Calculated properties

amorphous WO3 with 4.1 OH/nm² (model of the native oxide on W), reaction RuCp2 → C10H9Ru* + H* (by C-H scission; RuCp2 = bis(cyclopentadienyl)ruthenium), in-plane cell area 1.46 nm², pressure of the gas 10 Pa by transition-state theory on r2SCAN+rVV10 (remark: this method missed its lab check on sticking probabilities; one patch of a glass that a learned potential made; the product can fall back, so it assumes a further step that takes 1 s; with estimated vibrations) -> log10 of the net rate per site in s⁻¹ at 150 °C, for this reaction in the absence of competing ones -15.4, log10 of the net rate per site in s⁻¹ at 250 °C, for this reaction in the absence of competing ones -15.0, log10 of the net rate per site in s⁻¹ at 350 °C, for this reaction in the absence of competing ones -14.6, log10 of the net rate per site in s⁻¹ at 450 °C, for this reaction in the absence of competing ones -14.4
bare Ru(0001), reaction RuO4 → RuO3* + O* at a full inhibitor layer of benzotriazole (bound by benzotriazole → C6H5N3*; 1.9 per nm²), less one molecule per cell,, 1.57 nm² cell, gas at 10 Pa by transition-state theory on r2SCAN+rVV10 (remark: not checked against measurements; from a constrained structure, not a true saddle; with estimated vibrations) -> log10 of the net rate per site in s⁻¹ at 150 °C, for this reaction in the absence of competing ones 4.3, log10 of the net rate per site in s⁻¹ at 250 °C, for this reaction in the absence of competing ones 4.3, log10 of the net rate per site in s⁻¹ at 350 °C, for this reaction in the absence of competing ones 4.2
amorphous SiO2 with 4.1 OH per nm², reaction O-[C4H12NSi]* + MoCp2H2 → O-MoH(C5H5)2* + [C4H12NSi]H (MoCp2H2 = bis(cyclopentadienyl)dihydridomolybdenum) at a full inhibitor layer of bis(dimethylamino)dimethylsilane (bound by SiMe2(NMe2)2 + H* → SiC4H12N* + C2H7N; 2.1 per nm²), 1.45 nm² cell, gas at 10 Pa by transition-state theory on optB88-vdW//r2SCAN+rVV10 (remark: not checked against measurements; from a constrained structure, not a true saddle; one patch of a glass that a learned potential made; the slab has a lower form; with estimated vibrations) -> log10 of the net rate per site in s⁻¹ at 150 °C, for this reaction in the absence of competing ones -34.3, log10 of the net rate per site in s⁻¹ at 250 °C, for this reaction in the absence of competing ones -27.8, log10 of the net rate per site in s⁻¹ at 350 °C, for this reaction in the absence of competing ones -23.4
β-Si3N4(0001) with 6.0 OH/nm² and 6.0 NH/nm², reaction O-H* + Ru(cymene)(chd) → O-Ru(chd)(cymene·H)* (Ru(cymene)(chd) = (1,3-cyclohexadiene)(p-cymene)ruthenium), in-plane cell area 1.50 nm², pressure of the gas 10 Pa by transition-state theory on optB88-vdW//r2SCAN+rVV10 (remark: r2SCAN+rVV10 missed its lab check on sticking probabilities; a lower path may exist; the product can fall back, so it assumes a further step that takes 1 s; the saddle may be that of another motion; the slab has a lower form; with estimated vibrations) -> log10 of the net rate per site in s⁻¹ at 150 °C, for this reaction in the absence of competing ones -13.5, log10 of the net rate per site in s⁻¹ at 250 °C, for this reaction in the absence of competing ones -14.1, log10 of the net rate per site in s⁻¹ at 350 °C, for this reaction in the absence of competing ones -14.4, log10 of the net rate per site in s⁻¹ at 450 °C, for this reaction in the absence of competing ones -14.7
clean (110) facet of W, reaction [S]* + ZrCl4 → Cl* + [S]ZrCl3* at a full inhibitor layer of butanethiol (bound by BuSH → C4H9* + S* + ½ H2; 2.7 per nm²), in-plane cell area 1.48 nm², pressure of the gas 10 Pa by transition-state theory on rev-vdW-DF2//r2SCAN+rVV10 (remark: not checked against measurements; no saddle was found; the product can fall back, so it assumes a further step that takes 1 s; the products lie above the transition state; with estimated vibrations) -> log10 of the net rate per site in s⁻¹ at 150 °C, for this reaction in the absence of competing ones -7.5, log10 of the net rate per site in s⁻¹ at 250 °C, for this reaction in the absence of competing ones -8.7, log10 of the net rate per site in s⁻¹ at 350 °C, for this reaction in the absence of competing ones -9.5
clean (111) facet of Cu, reaction Si2Cl6 → Si2Cl5* + Cl*, in-plane cell area 0.88 nm², pressure of the gas 10 Pa by transition-state theory on r2SCAN+rVV10 (remark: this method missed its lab check on sticking probabilities; a lower, reacted state exists) -> log10 of the net rate per site in s⁻¹ at 150 °C, for this reaction in the absence of competing ones -1.0, log10 of the net rate per site in s⁻¹ at 250 °C, for this reaction in the absence of competing ones -0.9, log10 of the net rate per site in s⁻¹ at 350 °C, for this reaction in the absence of competing ones -0.8, log10 of the net rate per site in s⁻¹ at 450 °C, for this reaction in the absence of competing ones -0.7
clean (110) facet of Mo, reaction InMe3 → InMe2* + Me* (InMe3 = trimethylindium) at a full inhibitor layer of (dimethylamino)trimethylsilane (bound by SiMe3(NMe2) → SiC5H14N* + ½ H2; 2.0 per nm²), less one molecule per cell,, in-plane cell area 1.54 nm², pressure of the gas 10 Pa by transition-state theory on optB88-vdW//r2SCAN+rVV10 (remark: not checked against measurements; an upper limit; other bonds change too; with estimated vibrations) -> log10 of the net rate per site in s⁻¹ at 150 °C, for this reaction in the absence of competing ones 4.3, log10 of the net rate per site in s⁻¹ at 250 °C, for this reaction in the absence of competing ones 4.3, log10 of the net rate per site in s⁻¹ at 350 °C, for this reaction in the absence of competing ones 4.2
amorphous Al2O3 with 7.2 OH per nm², reaction [C3H7O]* + Mo(CO)6 → [C3H7O]Mo(CO)5* + CO at a full inhibitor layer of isopropanol (bound by iPrOH + OH* → C3H7O* + H2O; 3.6 per nm²), less one molecule per cell,, 1.11 nm² cell, gas at 10 Pa by transition-state theory on r2SCAN+rVV10 (remark: not checked against measurements; one patch of a glass that a learned potential made; the slab has a lower form; with estimated vibrations) -> log10 of the net rate per site in s⁻¹ at 150 °C, for this reaction in the absence of competing ones -9.3, log10 of the net rate per site in s⁻¹ at 250 °C, for this reaction in the absence of competing ones -7.6, log10 of the net rate per site in s⁻¹ at 350 °C, for this reaction in the absence of competing ones -6.4
Si0.5Ge0.5(100)(2×1) at 1 ML H coverage (one H on each dimer atom), reaction Mo(CO)6 → Mo(CO)5* + CO, in-plane cell area 1.22 nm², pressure of the gas 10 Pa by transition-state theory on rev-vdW-DF2//r2SCAN+rVV10 (remark: this method missed its lab check on sticking probabilities; one random arrangement of the alloy) -> log10 of the net rate per site in s⁻¹ at 150 °C, for this reaction in the absence of competing ones -11.7, log10 of the net rate per site in s⁻¹ at 250 °C, for this reaction in the absence of competing ones -9.3, log10 of the net rate per site in s⁻¹ at 350 °C, for this reaction in the absence of competing ones -7.7, log10 of the net rate per site in s⁻¹ at 450 °C, for this reaction in the absence of competing ones -6.4
amorphous MoO3 with 4.1 OH per nm² (a model of molybdenum's native oxide), reaction O-H* + MoO2Br2 → O-MoOBr2(OH)*, 1.46 nm² cell, gas at 10 Pa by transition-state theory on rev-vdW-DF2//r2SCAN+rVV10 (remark: this method missed its lab check on sticking probabilities; an upper limit; from a constrained structure, not a true saddle; one patch of a glass that a learned potential made; the product can fall back, so it assumes a further step that takes 1 s; with estimated vibrations) -> log10 of the net rate per site in s⁻¹ at 150 °C, for this reaction in the absence of competing ones -9.0, log10 of the net rate per site in s⁻¹ at 250 °C, for this reaction in the absence of competing ones -10.0, log10 of the net rate per site in s⁻¹ at 350 °C, for this reaction in the absence of competing ones -10.6, log10 of the net rate per site in s⁻¹ at 450 °C, for this reaction in the absence of competing ones -11.1
AlN(0001) with 3/4 ML NH2 and 1/4 ML NH3 on the top-layer Al atoms, reaction N-H* + Ru(EtCp)2 → N-Ru(EtCp)* + EtCpH (Ru(EtCp)2 = bis(ethylcyclopentadienyl)ruthenium), in-plane cell area 1.00 nm², pressure of the gas 10 Pa by transition-state theory on rev-vdW-DF2//r2SCAN+rVV10 (remark: this method missed its lab check on sticking probabilities; a lower path may exist; crowded by its periodic images; the polar slab has an unscreened field) -> log10 of the net rate per site in s⁻¹ at 150 °C, for this reaction in the absence of competing ones -32.8, log10 of the net rate per site in s⁻¹ at 250 °C, for this reaction in the absence of competing ones -26.7, log10 of the net rate per site in s⁻¹ at 350 °C, for this reaction in the absence of competing ones -22.4, log10 of the net rate per site in s⁻¹ at 450 °C, for this reaction in the absence of competing ones -19.4
bare Co(0001), reaction C6H17N2Si* + H2 → SiMe2(NMe2)2 + H* at a full inhibitor layer of bis(dimethylamino)dimethylsilane (bound by SiMe2(NMe2)2 → SiC6H17N2* + ½ H2; 0.7 per nm²), 1.47 nm² cell, gas at 10 Pa by transition-state theory on r2SCAN+rVV10 (remark: this method missed its lab check on layers' densities and losses; a higher saddle may lie on the way; includes a rearrangement of the surface) -> log10 of the net rate per site in s⁻¹ at 150 °C, for this reaction in the absence of competing ones 1.4, log10 of the net rate per site in s⁻¹ at 250 °C, for this reaction in the absence of competing ones 2.2, log10 of the net rate per site in s⁻¹ at 350 °C, for this reaction in the absence of competing ones 2.7, log10 of the net rate per site in s⁻¹ at 450 °C, for this reaction in the absence of competing ones 3.1
clean (100)-oriented TiN surface, reaction Zr(NMe2)4 → C8H23N4Zr* + H* (by C-H scission, on the surface's metal atoms; Zr(NMe2)4 = tetrakis(dimethylamido)zirconium) at a full inhibitor layer of aniline (bound by aniline → C6H6N* + ½ H2; 4.5 per nm²), in-plane cell area 1.78 nm², pressure of the gas 10 Pa by transition-state theory on optB88-vdW//r2SCAN+rVV10 (remark: not checked against measurements; a higher saddle may lie on the way; an unconfirmed saddle; assumes that the H is carried off; its electronic state is in doubt; with estimated vibrations) -> log10 of the net rate per site in s⁻¹ at 150 °C, for this reaction in the absence of competing ones -32.4, log10 of the net rate per site in s⁻¹ at 250 °C, for this reaction in the absence of competing ones -27.7, log10 of the net rate per site in s⁻¹ at 350 °C, for this reaction in the absence of competing ones -24.5
a-HfO2 with a surface OH coverage of 6.7 per nm², reaction [C2H3O2]* + HfCp2Cl2 → Cl* + [C2H3O2]Hf(C5H5)2Cl* (HfCp2Cl2 = dichlorobis(cyclopentadienyl)hafnium) at a full inhibitor layer of acetic acid (bound by AcOH + OH* → C2H3O2* + H2O; 6.7 per nm²), in-plane cell area 1.19 nm², pressure of the gas 10 Pa by transition-state theory on ωB97M-V//r2SCAN+rVV10 (remark: not checked against measurements; a higher saddle may lie on the way; an unconfirmed saddle; in the adsorbed product the ligand only bridges to the surface; one patch of a glass that a learned potential made; the product can fall back, so it assumes a further step that takes 1 s; with estimated vibrations) -> log10 of the net rate per site in s⁻¹ at 150 °C, for this reaction in the absence of competing ones -16.5, log10 of the net rate per site in s⁻¹ at 250 °C, for this reaction in the absence of competing ones -16.3, log10 of the net rate per site in s⁻¹ at 350 °C, for this reaction in the absence of competing ones -16.1
Si(100)-(2×1), with one H on each dimer atom, reaction Ru(dmbd)(CO)3 → Ru(dmbd)(CO)2* + CO (Ru(dmbd)(CO)3 = tricarbonyl(2,3-dimethylbutadiene)ruthenium), 1.18 nm² cell, gas at 10 Pa by transition-state theory on r2SCAN+rVV10 (remark: this method missed its lab check on sticking probabilities; with estimated vibrations) -> log10 of the net rate per site in s⁻¹ at 150 °C, for this reaction in the absence of competing ones -14.4, log10 of the net rate per site in s⁻¹ at 250 °C, for this reaction in the absence of competing ones -11.7, log10 of the net rate per site in s⁻¹ at 350 °C, for this reaction in the absence of competing ones -9.8, log10 of the net rate per site in s⁻¹ at 450 °C, for this reaction in the absence of competing ones -8.4
amorphous Si2N2O surface terminated with 1.7 NH2, 3.4 OH and 3.4 NH groups per nm², reaction O-H* + Hf(NEtMe)4 → O-Hf(NEtMe)3* + HNEtMe (Hf(NEtMe)4 = tetrakis(ethylmethylamido)hafnium), in-plane cell area 1.18 nm², pressure of the gas 10 Pa by transition-state theory on rev-vdW-DF2//r2SCAN+rVV10 (remark: this method missed its lab check on sticking probabilities; an upper limit; crowded by its periodic images; its edge-sharing tetrahedra may be unusually reactive; no saddle was found; one patch of a glass that a learned potential made; the slab has a lower form) -> log10 of the net rate per site in s⁻¹ at 150 °C, for this reaction in the absence of competing ones 4.1, log10 of the net rate per site in s⁻¹ at 250 °C, for this reaction in the absence of competing ones 4.1, log10 of the net rate per site in s⁻¹ at 350 °C, for this reaction in the absence of competing ones 4.0, log10 of the net rate per site in s⁻¹ at 450 °C, for this reaction in the absence of competing ones 4.0